| compound | symmetry | system | functional | theoretical band gap [eV] |
|---|---|---|---|---|
| ErTl | Pm-3m | (110) face, 5.3-Å-thick slab | GGA-PBEsol | 0.00 |